First-principles data

Task: estimate the EAM (force field) result for PdAu4Ag3 (I4/mmm) (remark: without LO-TO splitting).
Answer: ω_max(Γ) 166 1/cm

Task: estimate the r2SCAN result for V8N (100) (P42/mnm) (8.6 Å film).
Answer: surface energy 2.92 J m-2

Q: What does SevenNet-0 (machine-learned potential) give for Zr6CO2 (P-31m) (remark: without LO-TO splitting)?
A: The ω_max(Γ) is 571 1/cm.

Task: estimate the PBEsol result for Ce2N2Se (10-11) (P-3m1) (6.1 Å film).
Answer: EA 1.96 eV

Q: What does PBEsol give for Y2HfGa2 (100) (P4/mbm) (14.5 Å film)?
A: The work function is 3.21 eV.

Task: estimate the LDA result for a Sn-on-Sb substitution in a sheet of SbSe2 (1 in 12).
Answer: work function 5.58 eV

Task: estimate the HSE06 result for a Sr-on-Zr substitution in Ruddlesden-Popper Ba2ZrO4 (1 in 5) (remark: doubtful: it includes the strain energy of another functional's geometry).
Answer: energy of substitution 9.48 eV

Q: What does GAM give for Zn2SnGeN4 (Pc)?
A: The computed E_g is 1.27 eV.

Q: What does HSE06 give for ZnCdHg4Se2Te4 (C2)?
A: The average volume per atom is 31.6 Å3/atom.

Q: What does HSE06 give for a neutral Hf-on-Rh antisite in Hf3Rh2Al3 (P-62m) (24-atom cell)?
A: The DOS near E_F (about ±0.4 eV) is 0.434 states/eV per atom.

Q: What does r2SCAN give for Fe2Pt2PdNi3 (P4mm)?
A: The lattice constant a is 3.777 Å and the cell length c is 7.199 Å.

Task: estimate the HSE06+D3(BJ) result for a 2D form of Ta2W2S7Se (Cm) (2 layers).
Answer: computed direct band gap 0.476 eV

Q: What does MACE-MPA-0 (machine-learned potential) give for Ti3Pd2 (P4/mmm)?
A: The G_VRH is 36.18 GPa, the polycrystalline Young's modulus (Hill) is 100.4 GPa, the C11 is 187.0 GPa, the C12 is 111.3 GPa, the C13 is 141.9 GPa and the C33 is 181.3 GPa.

Q: What does LDA give for a Si-on-Te substitution in skippenite (Bi2Se2Te) (1 in 7)?
A: The energy of substitution is 2.52 eV.

Task: estimate the PBEsol result for ScCuPb (P-62m).
Answer: average volume per atom 19.4 Å3/atom

Q: What does HSE06 give for the (11-20) surface of PdAg5Sn2 (P3m1) (6.1 Å film)?
A: The computed E_g is 0.00 eV.